formula, symmetry, system, method, remark, result, observed
NbRuGe, P-6m2, "(11-20) surface, 8.5 Å film", HSE, doubtful: it includes the strain energy of another functional's geometry, specific surface energy 2.56 J/m², -
Ca₂Cu₅Ge₄Zn₇, Fmm2, -, r²SCAN, -, mean bond length at the Zn site for 6-fold coordination 2.555 Å, -
Nb4W3, P1, "neutral W-on-Nb antisite (site 2 of 4), 35-atom cell, W-rich", GGA-PBEsol, doubtful: it relaxed to a cell whose proportions differ from the given one's by over 8%, formation energy -0.16 eV, -
(010) Ba₂Bi₂In₂P surface, C2/m, 10.8-Å-thick slab, vdW-DF3-opt2, doubtful: it includes the strain energy of another functional's geometry, specific surface energy 0.67 J/m², -
O₅PPdSr, C2/c, "neutral Li interstitial defect (Liᵢ), 32-site supercell", r²SCAN, -, D(E) averaged from about 0.4 eV below to about 0.4 eV above EF 0.197 states/eV per atom, -
Cu₇In₆, R3̄m, -, PET-MAD-S 1.6 (machine-learned potential), -, C11 104.5 GPa; C12 69.45 GPa; C13 54.80 GPa; C33 172.9 GPa; C44 -5.00 GPa, -
(112̄0) H₆NiSr surface, R3̄m, 11.6-Å-thick slab, HSE, -, slab thickness between the outermost nuclei 11.46 Å; shortest interatomic distance 1.477 Å, -
Ba2CaF6, Immm, -, GGA-PBEsol, -, lowest optical phonon frequency at Γ (imaginary shown as negative) 83.26 cm⁻¹, -
Pd₂SbY, P6₃/mmc, -, vdW-DF2, doubtful: it includes the strain energy of another functional's geometry, E_form -0.69 eV atom⁻¹, -
F₂O₉Pb₂Ti₄, C2/m, "neutral O monovacancy (V_O) (site 3 of 5), 34-site supercell", r²SCAN, -, mean outward relaxation of the nearest neighbours around the defect 0.397 Å; maximum host-atom displacement 0.560 Å, -
HfTaS2Se2, P-3m1, "Te substituting for Se, 1 in 8", r2SCAN+D3(BJ), -, D(E) averaged from about 0.4 eV below to about 0.4 eV above EF 0.331 states/eV per atom, -
MnNiP, P4/nmm, "(001) surface, 11.6 Å film", r2SCAN+rVV10, -, net magnetization 1.31 μB/atom, -
NScSnTi, P6₃mc, -, GGA-PBEsol, -, C33 265.7 GPa; C44 92.68 GPa; νH 0.229; longitudinal sound velocity vl (polycrystalline) 6.448 km s⁻¹; vt (polycrystal) 3.822 km s⁻¹; Debye temperature from elastic constants 509.0 K, -
As₃GeInZn, Cm, -, GGA-PBEsol, -, bulk modulus 63 GPa, -
LaO₄V, P2₁/c, "substitutional As impurity at the O site (As_O) (site 1 of 4), 1 of 16 replaced", LDA, -, total magnetization of the cell 1 μB; maximum local spin moment 0.682 μB, -
Cu4Al4S4Te3Se, Pm, -, r²SCAN, -, cell volume per atom 22.0 Å3/atom, -
Al₃PdRh₂Zr₃, P6̄2m, -, GGA-PBEsol, -, D(E) averaged from about 0.4 eV below to about 0.4 eV above EF 0.511 states/eV per atom; VRH shear modulus G 49.17 GPa; VRH-averaged elastic modulus E 133.4 GPa; C11 234.1 GPa; C12 102.5 GPa; C13 145.7 GPa, -
Ba4Ta2O9, P63/m, "Sn substituting for Ta, 1 in 4", GGA-PBEsol, -, total magnetization of the cell 0.999 μB; maximum local spin moment 0.177 μB, -
(110) GePdY₂ surface, P2₁/m, 10.0-Å-thick slab, HSEsol, doubtful: it includes the strain energy of another functional's geometry, specific surface energy 1.69 J/m², -
SrPbTi2O6, C2/m, "neutral Ti vacancy (site 2 of 2), 40-atom cell", HSE, -, calculated largest eigenvalue gap in the neighborhood of the Fermi level 2.630 eV; calculated HOMO-LUMO gap 2.630 eV, Pb0.5Sr0.5TiO3 (alloy): optical gap = 3.55 eV (film)
Na4Ag2SbBi, Amm2, -, GGA-PBEsol, -, E_form -0.30 eV atom⁻¹, -
AlGaN₂, P3m1, "neutral N monovacancy (V_N) (next to 1 Al and 3 Ga), 32-site supercell", GGA-PBEsol, doubtful, total magnetization of the cell 0.121 μB; maximum local spin moment 0.016 μB, -
Co₃Si, P6₃/mmc, "substitutional vanadium impurity at the Si site, 1 of 6 replaced", r²SCAN, -, lattice parameter a 4.903 Å; c 3.918 Å; ⟨d⟩ from the doped site to its 12 NNs 2.445 Å; ΔV_atom/V_atom 0.676 %, -
(112̄0) O₆PbRuTe surface, P312, 7.9-Å-thick slab, HSE, -, maximum local spin moment 1.141 μB, -
Au₁₃Cu₃, Amm2, "substitutional Hg impurity at the Au site (Hg_Au) (site 4 of 7), 1 of 26 replaced", r²SCAN, -, ΔE_sub 0.17 eV, -
Ge₉Sn₇, P3m1, "neutral Ge monovacancy (V_Ge) (site 2 of 9), in the germanium-rich limit, using a cell of 48 atoms", LDA, doubtful: it includes the strain energy of another functional's geometry, formation energy 1.85 eV, -
(100) AlCu₂InSe₄ surface, I4̄2m, 5.7-Å-thick slab, HSE, -, E_vac − E_VBM 5.48 eV, -
GaS, Pnnm, "(001) surface, 10.9 Å film", r²SCAN, -, mean nearest-neighbour distance 2.251 Å; slab thickness between the outermost nuclei 9.620 Å; shortest interatomic distance 2.168 Å, -
(111) F₆OsRb₂ surface, Fm3̄m, 14.9-Å-thick slab, r²SCAN, "doubtful: the run may have ended in a false, metastable or unconverged electronic or spin state", calculated electronic band gap 0.00 eV, -
(101̄0) CdCo₂F₆ surface, P3̄1m, 9.0-Å-thick slab, HSEsol, -, net magnetization 0.67 μB/atom, -
(100) Al₂CaRh₂ surface, P4/mbm, 7.4-Å-thick slab, BEEF-vdW, -, D(E) averaged from about 0.2 eV below to about 0.2 eV above EF 0.490 states/eV per atom, -
AsBa₂SbZn, P2₁/m, "neutral As monovacancy (V_As), 30 atoms per supercell, pure elements as reference", GGA-PBEsol, doubtful: it relaxed to a cell whose proportions differ from the given one's by over 8%, formation energy 2.13 eV, -